First-principles data

Formula, Space group, Case, Theory, Remark, Result
K-phase YSiO2N, C2/c, "O vacancy, site 8f at 0.14 0.15 0.2", HSE06, "By its imaginary polar vibration the perfect crystal would distort at 0 K, and these numbers are for the undistorted form", double donor level (2+/+) above E_v 2.62 eV; double donor level (2+/+) below E_c 3.15 eV; donor level (+/0) above E_v 2.76 eV; donor level (+/0) below E_c 3.01 eV
α-ThSi2-type lanthanum digermanide, I4_1/amd, "neutral Ge vacancy, Ge-rich", r2SCAN, -, formation energy before relaxation 0.36 eV
InCuSrS3, P2_1/m, "substitutional Mg on the Cu site, in the growth that favours it most", r²SCAN with HSE06 band edges, further charges may be stable, ΔH_f (E_F = E_VBM + E_g/2) 0.87 eV
cubic diamond (carbon), -, Be-S pair (Be_C–S_C), r2SCAN, -, acceptor level (0/-) above E_v 4.35 eV
Al3Sc9N2(10-10) surface, P-3m1, "top layer 2 Sc, then ScAlN, 2 Sc and ScAlN and, on the other side, top layer ScAl, then 2 Sc", r2SCAN, -, average surface formation energy 1.53 J m⁻²; mean direction-averaged surface stress (tensile positive) 1.0 N/m
Hf2Al2Ca2O9, Pbcn, substitutional Nb on the Hf site, r²SCAN with HSE06 band edges, -, number of singly occupied orbitals in the +1 charge state 0.00; number of singly occupied orbitals in the 0 charge state 1; number of singly occupied orbitals in the -1 charge state 2; number of singly occupied orbitals in the -2 charge state 3
Mg2TiO4, P4122, "(001) surface, ending in half a plane of Mg over O, from the bulk band edges", HSE06, -, E_vac − E_VBM 7.3 eV
CrCe2N3(001) surface, Immm, "top layer N, then Ce", r2SCAN, -, "surface relaxation Δz of the outer N atoms (relative to the slab center, outward positive) -0.04 Å"
α-calcium difluoride, -, Na-O pair (Na_Ca–O_F), r2SCAN, the host may rearrange around Na_Ca–O_F(+1); the host may rearrange around O_F(+1), "E_bind ((Na_Ca-O_F)^{+} formed from Na_Ca^{0} + O_F^{+}, energy released on pairing) 1.37 eV"
tantalum metal, Im-3m, dilute Ga impurity, r2SCAN, it replaces Ta, solution enthalpy referenced to the pure solute element -0.33 eV; ΔH_soln (at solute saturation) 0.59 eV; volume change ΔV -2.9 Å³ per solute atom; E_bind of the solute with its most strongly bound neighboring vacancy 0.50 eV
CdZn4Se5, I-4m2, "Zn vacancy, site 4e at 0 0 0.39, in the growth that favours it most", r²SCAN with HSE06 band edges, further charges may be stable, ΔH_f (E_F = E_VBM + E_g/2) 1.21 eV
La4Se3S(110) surface, Cmmm, "top layer half a plane of La, then SeS", r²SCAN+rVV10, -, work function Φ 3.0 eV
MgZn2-type Tc2Tb(10-11) surface, -, "top layer half a plane of Tc, then TbTc", r2SCAN, -, half the trace of the surface stress tensor (tensile positive) 2.7 N/m
half-Heusler NiScSb(100) surface, F-43m, "top layer half a plane of Ni, then ScSb, from the bulk band edges", r2SCAN, -, E_vac − E_VBM 3.8 eV
Cd2Tm(0001) surface, P6/mmm, "top layer Tm, then 2 Cd", r2SCAN, -, work function Φ 2.8 eV
MgY2Se4 spinel, -, interstitial Mg, HSE06, further charges may be stable, double donor level (2+/+) above E_v 2.03 eV; double donor level (2+/+) below E_c 0.14 eV; donor level (+/0) above E_v 2.13 eV; donor level (+/0) below E_c 0.04 eV